First-principles data

[DFT (r2SCAN)] ScZr5Ir6 (#12): resistivity times mean free path along worst axis = 15.7 ×10⁻¹⁶ Ω m²
[r2SCAN+rVV10] Cs2RbKI4 (#10): distance to the next valence band = 0.00 eV
[DFT (r2SCAN)] NiZn3 (#139): colour CIELAB (L*) = 77, colour CIELAB (a*) = 1, colour CIELAB (b*) = -3, colour CIELAB (C*) = 3
[r2SCAN+rVV10] Tl3Ba2PaS6 (#12): mean electron effective mass = 18.00 electron masses